DFT results

1. LaMgPdSi2 in I-4m2: r2SCAN+rVV10 bulk modulus 101 GPa
2. triclinic Re1 S6 Ta1 V1 in P1: r2SCAN+rVV10 net magnetic moment 0.0 μB/atom
3. tetragonal Cu3 Ge1 Pt4 (1 1 4) in I4/mmm: r2SCAN (remark: on (114), next to Cu and Pt) energy of H2O's fragments side by side in r2SCAN -0.59 eV
4. BaCa2In6O12 in P-6: HSE06 calculated least direct gap 3.66 eV, calculated band gap with spin-orbit coupling 3.65 eV, density 6.63 g/cm³, energy above competing phases 6 meV/atom
5. monoclinic B2 O5 Sr1 Zn1 in C2: r2SCAN calculated band gap 4.3 eV
6. triclinic Mo6 O24 Zn7 in P-1: r2SCANh formation energy -1.9 eV/atom
7. rhombohedral Ca1 Fe2 Mg1 O24 P6 Ti2 (01-15) in R3: r2SCAN+U (remark: perhaps lowered by a distortion) surface energy 0.8 J/m2
8. cubic Bi6 Nd4 Rh7 in Im-3m: r2SCAN (remark: 4f levels left out) calculated band gap 0.0 eV
9. tetragonal B2 Cr3 (2 0 1) in P4/mbm: r2SCAN adsorption energy of N by r2SCAN -1.60 eV
10. orthorhombic B4 Co2 Ti1 (0 0 1) in Immm, slab: large: RPBE adsorption energy of C by RPBE 2.30 eV, adsorption energy of O by RPBE 0.04 eV, adsorption energy of C less that of O by RPBE 2.257 eV
11. HoPdSn in Pnma: r2SCAN formation energy -1.0 eV/atom
12. Tl2GeSe3 in P-1: the study of doping limits (r2SCAN+rVV10, against HSE06's band edges) p-type doping limit above the valence-band top -0.10 eV
13. PbPo in Fm-3m: HSE06 calculated least direct gap 0.70 eV, calculated band gap with spin-orbit coupling 0.00 eV
14. In3GaO6 in R-3, (21-31) surface: r2SCAN (remark: may be polar) surface energy 1.2 J/m2
15. L12-ordered CoPt3: r2SCAN+rVV10 shear modulus 103 GPa, Young's modulus 272 GPa
16. hexagonal Mo1 P1 in P-6m2: r2SCAN density 7.31 g/cm³, cohesive energy 5.21 eV/atom, states at Fermi level 0.369 per eV per atom; vs experiment: density = 7.34 g/cm³ (hexagonal, 298 K)